Computed values

Q: What does r²SCAN+rVV10 give for a neutral vacant fluorine site (VF) in MnHfF6 (Fm-3m) (32-atom supercell, elemental reference states) (remark: doubtful: it includes the strain energy of another functional's geometry)?
A: The formation energy is 6.66 eV.